DFT results

| compound | space group | case | method | result |
|---|---|---|---|---|
| KGdPdO3 | C2/m | 155Gd Mössbauer spectrum | r²SCAN | isomer shift against a source in SmPd3 (Gd) 0.55 mm/s; quadrupole coupling (Gd) -4.79 mm/s; field gradient Vzz (Gd) -10.9 ×10²¹ V/m²; field gradient's asymmetry (Gd) 0.64 |
| rhombohedral TaGdC2 | R-3m | Gd-155 Mossbauer data | r²SCAN | isomer shift against a source in SmPd3 (Gd) 0.34 mm/s; quadrupole coupling (Gd) -2.93 mm/s; field gradient Vzz (Gd) -6.66 ×10²¹ V/m²; field gradient's asymmetry (Gd) 0.00 |
| cubic InAgYGd | F-43m | Gd-155 Mossbauer data | r²SCAN | isomer shift against a source in SmPd3 (Gd) 0.35 mm/s; quadrupole coupling (Gd) 1.36 mm/s; field gradient Vzz (Gd) 3.10 ×10²¹ V/m²; field gradient's asymmetry (Gd) 0.00 |
| tetragonal RhGdSi3 | I4mm | Gd-155 Mossbauer data | r²SCAN | isomer shift against a source in SmPd3 (Gd) 0.64 mm/s; quadrupole coupling (Gd) 1.79 mm/s; field gradient Vzz (Gd) 4.06 ×10²¹ V/m²; field gradient's asymmetry (Gd) 0.00 |
| tetragonal Cu2BiGdO2Se2 | P4mm | Gd-155 Mossbauer data | r²SCAN | isomer shift against a source in SmPd3 (Gd) 0.53 mm/s; quadrupole coupling (Gd) 4.34 mm/s; field gradient Vzz (Gd) 9.86 ×10²¹ V/m²; field gradient's asymmetry (Gd) 0.00 |
| EuGd(PO4)2 | I-4m2 | 155Gd Mössbauer spectrum | r²SCAN | isomer shift against a source in SmPd3 (Gd) 0.60 mm/s; quadrupole coupling (Gd) -3.73 mm/s; field gradient Vzz (Gd) -8.46 ×10²¹ V/m²; field gradient's asymmetry (Gd) 0.18 |
| GdPt2Si2 | P4/nmm | 155Gd Mössbauer spectrum | r²SCAN | isomer shift against a source in SmPd3 (Gd) 0.64 mm/s; quadrupole coupling (Gd) 2.12 mm/s; field gradient Vzz (Gd) 4.82 ×10²¹ V/m²; field gradient's asymmetry (Gd) 0.02 |
| Gd2PtAl4Ge2 | I4/mmm | 155Gd Mössbauer spectrum | r²SCAN | isomer shift against a source in SmPd3 (Gd) 0.57 mm/s; quadrupole coupling (Gd) 1.24 mm/s; field gradient Vzz (Gd) 2.83 ×10²¹ V/m²; field gradient's asymmetry (Gd) 0.07 |
| GdV2Al20 | Fd-3m | 155Gd Mössbauer spectrum | r²SCAN | isomer shift against a source in SmPd3 (Gd) 0.57 mm/s |
| orthorhombic HgGdRbS3 | Cmcm | Gd-155 Mossbauer data | r2SCAN+rVV10 | isomer shift against a source in SmPd3 (Gd) 0.54 mm/s; quadrupole coupling (Gd) 3.34 mm/s; field gradient Vzz (Gd) 7.58 ×10²¹ V/m²; field gradient's asymmetry (Gd) 0.45 |
| hexagonal GdCsS2 | P63/mmc | Gd-155 Mossbauer data | r2SCAN+rVV10 | isomer shift against a source in SmPd3 (Gd) 0.51 mm/s; quadrupole coupling (Gd) 2.40 mm/s; field gradient Vzz (Gd) 5.45 ×10²¹ V/m²; field gradient's asymmetry (Gd) 0.01 |
| orthorhombic HfGd2S5 | Pnma | Gd-155 Mossbauer data | r²SCAN | isomer shift against a source in SmPd3 (Gd) 0.61 mm/s; quadrupole coupling (Gd) 3.41 mm/s; field gradient Vzz (Gd) 7.74 ×10²¹ V/m²; field gradient's asymmetry (Gd) 0.57 |
| monoclinic GdK3P2S8 | P21 | Gd-155 Mossbauer data | r2SCAN+rVV10 | isomer shift against a source in SmPd3 (Gd) 0.58 mm/s; quadrupole coupling (Gd) -4.80 mm/s; field gradient Vzz (Gd) -10.9 ×10²¹ V/m²; field gradient's asymmetry (Gd) 0.15 |
| tetragonal Al8Fe4Gd | I4/mmm | Gd-155 Mossbauer data | r²SCAN | isomer shift against a source in SmPd3 (Gd) 0.44 mm/s; quadrupole coupling (Gd) 3.57 mm/s; field gradient Vzz (Gd) 8.12 ×10²¹ V/m²; field gradient's asymmetry (Gd) 0.00 |
| Gd6AmO12 | R-3 | 155Gd Mössbauer spectrum | r²SCAN | isomer shift against a source in SmPd3 (Gd) 0.53 mm/s; quadrupole coupling (Gd) -9.35 mm/s; field gradient Vzz (Gd) -21.2 ×10²¹ V/m²; field gradient's asymmetry (Gd) 0.41 |
| rhombohedral ScGdO3 | R-3 | Gd-155 Mossbauer data | r²SCAN | isomer shift against a source in SmPd3 (Gd) 0.46 mm/s; quadrupole coupling (Gd) 5.18 mm/s; field gradient Vzz (Gd) 11.8 ×10²¹ V/m²; field gradient's asymmetry (Gd) 0.00 |
| monoclinic W3Gd2O12 | C2/c | Gd-155 Mossbauer data | r²SCAN | isomer shift against a source in SmPd3 (Gd) 0.58 mm/s; quadrupole coupling (Gd) -1.92 mm/s; field gradient Vzz (Gd) -4.36 ×10²¹ V/m²; field gradient's asymmetry (Gd) 0.38 |
| orthorhombic CuGdBaTe3 | Cmcm | Gd-155 Mossbauer data | r2SCAN+rVV10 | isomer shift against a source in SmPd3 (Gd) 0.57 mm/s; quadrupole coupling (Gd) -0.78 mm/s; field gradient Vzz (Gd) -1.77 ×10²¹ V/m²; field gradient's asymmetry (Gd) 0.40 |
| rhombohedral Gd2H4Se | R-3m | Gd-155 Mossbauer data | r²SCAN | isomer shift against a source in SmPd3 (Gd) 0.57 mm/s; quadrupole coupling (Gd) 3.04 mm/s; field gradient Vzz (Gd) 6.92 ×10²¹ V/m²; field gradient's asymmetry (Gd) 0.02 |
| tetragonal Cu2GdTlF8 | I422 | Gd-155 Mossbauer data | r²SCAN | isomer shift against a source in SmPd3 (Gd) 0.62 mm/s; quadrupole coupling (Gd) 2.68 mm/s; field gradient Vzz (Gd) 6.10 ×10²¹ V/m²; field gradient's asymmetry (Gd) 0.00 |
| monoclinic ScGdBr6 | C2 | Gd-155 Mossbauer data | r2SCAN+rVV10 | isomer shift against a source in SmPd3 (Gd) 0.52 mm/s; quadrupole coupling (Gd) 1.45 mm/s; field gradient Vzz (Gd) 3.30 ×10²¹ V/m²; field gradient's asymmetry (Gd) 0.39 |
| tetragonal Gd2Ce8O19 | P-4m2 | Gd-155 Mossbauer data | r²SCAN | isomer shift against a source in SmPd3 (Gd) 0.46 mm/s; quadrupole coupling (Gd) -5.31 mm/s; field gradient Vzz (Gd) -12.1 ×10²¹ V/m²; field gradient's asymmetry (Gd) 0.37 |
| GdYZn2As2O2 | P4mm | 155Gd Mössbauer spectrum | r²SCAN | isomer shift against a source in SmPd3 (Gd) 0.52 mm/s; quadrupole coupling (Gd) 6.55 mm/s; field gradient Vzz (Gd) 14.9 ×10²¹ V/m²; field gradient's asymmetry (Gd) 0.00 |
| hexagonal GaFeGd3S7 | P63 | Gd-155 Mossbauer data | r²SCAN | isomer shift against a source in SmPd3 (Gd) 0.58 mm/s |
| rhombohedral Zn17Gd2 | R-3m | Gd-155 Mossbauer data | r²SCAN | isomer shift against a source in SmPd3 (Gd) 0.60 mm/s; quadrupole coupling (Gd) -0.42 mm/s; field gradient Vzz (Gd) -0.96 ×10²¹ V/m²; field gradient's asymmetry (Gd) 0.14 |
| monoclinic MoGdSr2O6 | P21/c | Gd-155 Mossbauer data | r²SCAN | isomer shift against a source in SmPd3 (Gd) 0.45 mm/s; quadrupole coupling (Gd) 3.36 mm/s; field gradient Vzz (Gd) 7.64 ×10²¹ V/m²; field gradient's asymmetry (Gd) 0.52 |
| GdYCu2O2S2 | P4mm | 155Gd Mössbauer spectrum | r²SCAN | isomer shift against a source in SmPd3 (Gd) 0.51 mm/s; quadrupole coupling (Gd) 4.87 mm/s; field gradient Vzz (Gd) 11.1 ×10²¹ V/m²; field gradient's asymmetry (Gd) 0.00 |
| trigonal Gd2SiBr2 | P-3m1 | Gd-155 Mossbauer data | r2SCAN+rVV10 | isomer shift against a source in SmPd3 (Gd) 0.52 mm/s; quadrupole coupling (Gd) 0.84 mm/s; field gradient Vzz (Gd) 1.91 ×10²¹ V/m²; field gradient's asymmetry (Gd) 0.13 |
| tetragonal Cu2GdO4 | I41/a | Gd-155 Mossbauer data | r²SCAN | isomer shift against a source in SmPd3 (Gd) 0.52 mm/s; quadrupole coupling (Gd) 1.32 mm/s; field gradient Vzz (Gd) 3.00 ×10²¹ V/m²; field gradient's asymmetry (Gd) 0.39 |
| tetragonal NiGdSb2 | P4/nmm | Gd-155 Mossbauer data | r²SCAN | isomer shift against a source in SmPd3 (Gd) 0.63 mm/s; quadrupole coupling (Gd) -1.63 mm/s; field gradient Vzz (Gd) -3.71 ×10²¹ V/m²; field gradient's asymmetry (Gd) 0.00 |
| Gd2CuPo2O6(SO4)2 | P-1 | 155Gd Mössbauer spectrum | r²SCAN | isomer shift against a source in SmPd3 (Gd) 0.58 mm/s; quadrupole coupling (Gd) -3.08 mm/s; field gradient Vzz (Gd) -7.00 ×10²¹ V/m²; field gradient's asymmetry (Gd) 0.67 |
| orthorhombic GdCmS3 | Pnma | Gd-155 Mossbauer data | r²SCAN | isomer shift against a source in SmPd3 (Gd) 0.54 mm/s; quadrupole coupling (Gd) -3.05 mm/s; field gradient Vzz (Gd) -6.94 ×10²¹ V/m²; field gradient's asymmetry (Gd) 0.50 |